{"formula": "substitutional W–S vacancy complex, with W at the Mo site, in freestanding monolayer 2H-MoS2", "xc": "r²SCAN+rVV10", "remark": "not checked against measurements", "formation energy when neutral (from bcc W, bcc Mo and α-S) [eV]": 3.19}
{"formula": "complex of Hf_W and a nearby H adatom in unsupported monolayer 2H-WSe2", "xc": "rev-vdW-DF2", "remark": "the same atoms are lower as another defect; a lower bound, as the guest's own compounds aren't counted; not checked against measurements", "neutral defect formation energy under W-rich conditions, with Hf referenced to hcp Hf and H to H2 gas [eV]": -0.27, "neutral defect formation energy under Se-rich conditions, with Hf referenced to hcp Hf and H to H2 gas [eV]": -1.75}